Simulation summary

AgPt2Sc [I4/mmm] by r²SCAN+SOC -> electronic density of states near the Fermi level (within about 0.2 eV) 0.318 states/eV per atom, mean carrier speed at the Fermi energy 6.231 10⁵ m/s
WNbSbP [Imm2], at the lattice parameters of NbWAsP by DFT-PBEsol -> electronic density of states near the Fermi level (within about 0.2 eV) 0.368 states/eV per atom, mean carrier speed at the Fermi energy 5.191 10⁵ m/s, ħω_p (directional average) 4.349 eV, ρ0λ averaged over transport directions 15.26 10⁻¹⁶ Ω m²
LuSi [Cmcm] by LDA (VWN) -> electronic density of states near the Fermi level (within about 0.2 eV) 0.473 states/eV per atom, mean carrier speed at the Fermi energy 4.869 10⁵ m/s
NbTiN [P31m], on the lattice of NbVN by TM -> electronic density of states near the Fermi level (within about 0.2 eV) 0.428 states/eV per atom